Calculated properties

r²SCAN with HSE06 band edges + a polaron self-interaction correction predicts that Na at an interstitial site in ordered Hf₀.₅Zr₀.₅O₂ [P-1] (alloy with ordered site occupancies) (remark: a lower state may be missing; the host's gap may be too narrow) has an E(+1/0) - E_VBM of 4.90 eV and an E_CBM - E(+1/0) of 0.48 eV.
r²SCAN with HSE06 band edges gives Si at an interstitial site in carbon (C) [Fd-3m] (remark: a lower state may be missing; not converged with the cell's size; a charge may not be stable; the host's gap may be too narrow) an E(-1/-2) - E_VBM of 5.28 eV and an E_CBM - E(-1/-2) of 0.02 eV.